According to DFT-PBEsol, a slab model of the (110) surface of ScAuAg (about 7 Å thick, with cadmium in place of the outermost silver) has an electronic density of states near the Fermi level (within about 0.2 eV) of 0.518 states/eV per atom.
According to DFT (LDA), the (010) surface of orthorhombic SnSi3CGe3 (space group Amm2) (thickness t = 20.6 Å) (remark: doubtful: the cells may differ in a second way, such as a distortion that only some of them made, so their differences needn't come from the stated change) has an electronic density of states near the Fermi level (within about 0.2 eV) of 0.266 states/eV per atom.
According to DFT (r2SCAN), the (100) surface of monoclinic PdAu3In2 (space group C2/m) (thickness t = 5.9 Å) has an electronic density of states near the Fermi level (within about 0.2 eV) of 0.282 states/eV per atom.
According to BEEF-vdW, cubic CuSn2 (space group Fm-3m) (remark: doubtful) has an electronic density of states near the Fermi level (within about 0.2 eV) of 0.504 states/eV per atom and a mean Fermi velocity ⟨v_F⟩ of 10.78 10⁵ m/s.
At the DFT (LDA) level, the (100) surface of tetragonal La2YNi2B2N3 (space group I4/mmm) (thickness t = 5.5 Å) (remark: doubtful) shows an electronic density of states near the Fermi level (within about 0.2 eV) of 0.469 states/eV per atom.
At the DFT (r2SCAN) level, the (010) surface of RuB (space group Immm) (4.9 Å film) shows an electronic density of states near the Fermi level (within about 0.2 eV) of 0.701 states/eV per atom.
According to DFT (r2SCAN), the (10-10) surface of hexagonal HfPtGe (space group P-62m) (thickness t = 5.8 Å) has an electronic density of states near the Fermi level (within about 0.2 eV) of 0.750 states/eV per atom.
At the DFT (r2SCAN) level, a slab model of the (11-20) surface of PtAg3 (approximately 8 Å thick, {110} in cubic notation, with gold replacing the outermost silver) (remark: doubtful) shows an electronic density of states near the Fermi level (within about 0.2 eV) of 0.419 states/eV per atom.
At the DFT (LDA) level, hexagonal HfTe (space group P-6m2) shows an electronic density of states near the Fermi level (within about 0.2 eV) of 0.135 states/eV per atom.
At the rVV10 level, a two-dimensional structure of monoclinic HfSeTe (space group Cm) (2 layers thick) shows an electronic density of states near the Fermi level (within about 0.2 eV) of 0.176 states/eV per atom.
At the DFT-PBEsol level, the (100) surface of tetragonal PdNiAu6 (space group I4/mmm) (thickness t = 4.0 Å) shows an electronic density of states near the Fermi level (within about 0.2 eV) of 0.922 states/eV per atom and a largest local spin magnetic moment μ_spin of 0.725 μB.
At the mBEEF level, the (001) surface of tetragonal U2RhC2 (space group I4/mmm) (thickness t = 6.2 Å) shows an electronic density of states near the Fermi level (within about 0.2 eV) of 1.672 states/eV per atom, a spin polarisation in the vicinity of the Fermi level of 84.60 % and a largest local spin magnetic moment μ_spin of 1.588 μB.
According to vdW-DF-cx, a slab model of the (110) surface of LaCu2 (about 13 Å thick, with germanium in place of the outermost copper) has an electronic density of states near the Fermi level (within about 0.2 eV) of 0.710 states/eV per atom.
According to r2SCAN+rVV10+SOC, the (001) surface of monoclinic Hf2Ti2N3 (space group C2/m) (thickness t = 5.1 Å) has an electronic density of states near the Fermi level (within about 0.2 eV) of 0.749 states/eV per atom.
At the DFT-PBEsol level, the (110) surface of tetragonal PtAu3 (space group P4/mmm) (thickness t = 4.1 Å) shows an electronic density of states near the Fermi level (within about 0.2 eV) of 0.689 states/eV per atom.
At the hybrid DFT (HSE06) level, orthorhombic BaZn2Al5 (space group Immm) shows an electronic density of states near the Fermi level (within about 0.2 eV) of 0.229 states/eV per atom.
According to DFT-PBEsol, the (0001) surface of rhombohedral ScPt2Zn2Ga2 (space group R-3m) (thickness t = 6.9 Å) has an electronic density of states near the Fermi level (within about 0.2 eV) of 0.502 states/eV per atom.
According to r2SCAN+SOC, the (100) surface of tetragonal LaPtGe3 (space group I4mm) (thickness t = 6.7 Å) has an electronic density of states near the Fermi level (within about 0.2 eV) of 0.472 states/eV per atom.
At the DFT-PBEsol level, monoclinic Sb3Te2Se2 (space group C2/m) shows an electronic density of states near the Fermi level (within about 0.2 eV) of 0.391 states/eV per atom.
At the DFT (r2SCAN) level, the (10-10) surface of hexagonal Zr3Rh2AuAl3 (space group P-62m) (thickness t = 6.3 Å) shows an electronic density of states near the Fermi level (within about 0.2 eV) of 0.763 states/eV per atom.
At the hybrid DFT (HSE06) level, the (010) surface of Si3C2Ge (space group Cm) (9.3 Å film) shows an electronic density of states near the Fermi level (within about 0.2 eV) of 0.147 states/eV per atom.
According to hybrid DFT (HSE06), the (11-20) surface of hexagonal Mn2IrN (space group P-6m2) (thickness t = 9.2 Å) has an electronic density of states near the Fermi level (within about 0.2 eV) of 0.432 states/eV per atom, a spin polarisation in the vicinity of the Fermi level of -13.48 % and a largest local spin magnetic moment μ_spin of 3.762 μB.
At the hybrid DFT (HSE06) level, the (110) surface of orthorhombic YAlC (space group Cmcm) (thickness t = 13.0 Å) shows an electronic density of states near the Fermi level (within about 0.2 eV) of 0.326 states/eV per atom.
At the DFT-PBEsol level, the (100) surface of tetragonal USbTe (space group P4/nmm) (thickness t = 4.2 Å) shows an electronic density of states near the Fermi level (within about 0.2 eV) of 2.535 states/eV per atom, a spin polarisation in the vicinity of the Fermi level of 94.16 % and a largest local spin magnetic moment μ_spin of 2.421 μB.
At the r2SCAN+D3(BJ)-ATM level, the (10-10) surface of BaPdAg2Ga4 (space group R-3m) (6.3 Å film) shows an electronic density of states near the Fermi level (within about 0.2 eV) of 0.371 states/eV per atom.
At the DFT-PBEsol level, the (100) surface of Hf2TaGe2 (space group P4/mbm) (10.3 Å film) shows an electronic density of states near the Fermi level (within about 0.2 eV) of 0.729 states/eV per atom.
At the DFT (r2SCAN) level, the (100) surface of tetragonal CaPd2In7 (space group I4/mmm) (thickness t = 9.2 Å) (remark: doubtful) shows an electronic density of states near the Fermi level (within about 0.2 eV) of 0.601 states/eV per atom.
At the hybrid DFT (HSE06) level, tetragonal CaNbRh2 (space group P4/mmm) shows an electronic density of states near the Fermi level (within about 0.2 eV) of 0.534 states/eV per atom and a mean Fermi velocity ⟨v_F⟩ of 4.579 10⁵ m/s.
At the r2SCAN+rVV10 level, tetragonal FeCoNi3 (space group I4mm) shows an electronic density of states near the Fermi level (within about 0.2 eV) of 0.885 states/eV per atom, a spin polarisation in the vicinity of the Fermi level of -70.52 % and a largest local spin magnetic moment μ_spin of 2.931 μB.
At the hybrid DFT (HSE06) level, the (010) surface of monoclinic Y3Cu4Zn2 (space group C2/m) (thickness t = 8.5 Å) shows an electronic density of states near the Fermi level (within about 0.2 eV) of 0.526 states/eV per atom.
At the DFT (r2SCAN) level, the (101) surface of tetragonal HfTi2Al4 (space group I4/mmm) (thickness t = 16.6 Å) shows an electronic density of states near the Fermi level (within about 0.2 eV) of 0.790 states/eV per atom.
At the DFT-PBEsol level, the (010) surface of monoclinic MoRuNi (space group P2_1/m) (thickness t = 6.3 Å) shows an electronic density of states near the Fermi level (within about 0.2 eV) of 1.318 states/eV per atom.